DFT results

compound & symmetry & method & density ρ [g cm⁻³] & energy relative to competing phases [meV/atom] & cohesion energy [eV atom⁻¹] & D(E_F) [per eV per atom] \\
\hline
O1 Rb1 Se2 Ti2 & P4/mmm & DFT (r2SCAN) & 4.61 & -47 & 4.95 & 0.22 \\